At the PBEsol level, Au2In2Sb in P-3m1, no. 164 ((0001) biaxial strain, ε = +1%) shows a theoretical band gap of 0.00 eV.

At the r2SCAN level, TiAu2 in I4/mmm, no. 139 (+1.2% [100]/[001] shear strain) shows a theoretical band gap of 0.00 eV.